{"compound": "KNa2CuO2", "space_group": "I4mm", "system": "(110) surface plane, terminated by a half-occupied layer of Na over KCuO2, from the bulk band edges", "method": "DFT (r2SCAN)", "ionization potential (IP) [eV]": 1.9}